DFT results

## amorphous hydrogenated silicon-rich nitride (SiN:H) with 13 atomic percent hydrogen (simulation cell Si52N56H16), reaction Si-H + H2 → Si-H + H2 of one molecule with one Si-H bond, at one 1.49 Å bond picked for a low transition state, with the attacked Si bonded to 1 H, 2 N and 1 Si, and the leaving H to 1 Si
r2SCAN+rVV10 results
remark: not checked against measurements; the glass is a bond-switching model
relative energy ΔE of the reactant complex (free gas + empty glass = 0): -0.10 eV